{"formula": "GaN(10-10) surface with one NH2 on every surface Ga atom and one H on every surface N atom", "case": "etch step *Ga + *NH + HF(g) + HF(g) → *Ga-F + *NH-H + HF(g) (HF splitting its H-F bond over Ga and NH, with a second HF as the proton's relay), cell area 0.99 nm²", "xc": "r2SCAN+rVV10", "remark": "other bonds change too", "zero-point energy correction to the reaction energy from separated reactants to separated products [eV]": 0.13}
{"formula": "(10-10) surface of β-Si3N4 terminated by NH2 (4.5 nm⁻²) and NH (4.5 nm⁻²)", "case": "etch step (*N)3Si(NH2) + HF(g) + H2O(g) → (*N)2SiF(NH2) + *NH + H2O(g) (HF breaking the Si-N back bond, with H2O as the proton's relay), cell area 1.32 nm²", "xc": "r2SCAN+rVV10", "zero-point energy correction to the reaction energy from separated reactants to separated products [eV]": 0.11}
{"formula": "Ge(100)-(2×1), with one F on each dimer atom", "case": "etch step (*Ge)2(*GeF)GeF + H(g) → (*Ge)2GeHF + *GeF• (H• breaking the Ge-Ge dimer bond), 1.28 nm² cell", "xc": "r2SCAN+rVV10", "zero-point energy correction to the reaction energy relative to the separated reactants [eV]": 0.19}
{"formula": "Si(100)-(2×1):F with one F per dimer atom", "case": "etch step (*Si)2CF2 → the surface without it + CF2(g) (CF2 leaving; once the site has reacted with 1 F2; C in place of the reacting Si atom), cell area 1.18 nm²", "xc": "r2SCAN+rVV10", "ZPE correction to the reaction energy, separated products [eV]": -0.11}